DFT results

CH3C(CH2)O* + O* → CH3C(CH)O* + OH* on Ru(0001) was studied in r²SCAN+rVV10//rev-vdW-DF2 (remark: the same calculation in rev-vdW-DF2 missed its lab check), where its activation barrier from the separately adsorbed reactants equals 1.39 eV.